Calculated properties

Task: estimate the DFT-PBEsol result for TiGeSi (C2/c) ((001)-plane biaxial strain: +1.6%).
Answer: volume 15.1 Å³/atom

Task: estimate the DFT-PBE result for RbNiFeAs2 (I-4m2) (on the lattice of KNiFeAs2).
Answer: density of states within about 0.2 eV of the Fermi level 0.501 states/eV per atom

Q: What does DFT-r2SCAN give for Mo2NbGe6 (C222)?
A: The calculated band gap is 0.00 eV.

Task: estimate the MACE-MPA-0 (machine-learned potential) result for GaB12C2 (R-3m).
Answer: volume 7.8 Å³/atom

Task: estimate the revPBE result for ZrAgZnC2 (I-4m2) (-1.6% biaxial strain in the (001) plane).
Answer: volume 19.1 Å³/atom

Q: What does DFT-PBEsol give for ordered Sn0.5Ge0.5O2 (Cmmm) ((001)-plane biaxial strain: +1%)?
A: The longest distance from O to its first shell of neighbours is 2.104 Å and the strain normal to the (001) plane is -0.674 %.

Task: estimate the HSE06@PBE result for Sn2Ge2Se3Te (Pm) (+2.25% shear strain between [010] and [001]) (remark: doubtful: the k-points may have missed a band edge, or a crossing of bands).
Answer: calculated smallest direct gap 1.123 eV

Q: What does DFT-PBE give for NbCrN2 (P-6m2) (keeping the NbVN2 lattice) (remark: doubtful)?
A: The spin polarisation near the Fermi level is 74.78 %.

Q: What does DFT-PBE give for In2GaAlP4 (Pmm2)?
A: The formation energy is -0.36 eV/atom.

Task: estimate the DFT-PBE result for TiCrC2 (R-3m) ((0001)-plane biaxial strain: +0.8%).
Answer: density of states within about 0.2 eV of the Fermi level 0.533 states/eV per atom and mean Fermi velocity 2.688 10⁵ m/s

Q: What does DFT-PBE give for Nb3VO8 (P2/m) ((001)-plane biaxial strain: -4.5%)?
A: The longest distance from V to its first shell of neighbours is 1.984 Å and the strain normal to the (001) plane is 4.909 %.

Q: What does DFT-PBEsol give for LiNb4O5F (P4/mmm)?
A: The density of states within about 0.4 eV of the Fermi level is 0.238 states/eV per atom.